Computed values

DFT (PBEsol) gives Ag2HgSiS4 (Pmn21) (-1.5% biaxial strain in the (001) plane) a calculated minimum direct energy gap of 0.560 eV.
SCAN gives Zr2WAl (No. 123) (keeping the Ti2WAl lattice) a mean density of states in a window of roughly ±0.2 eV centred on EF of 0.532 states/eV per atom and an average band velocity magnitude at EF of 4.802 10⁵ m/s.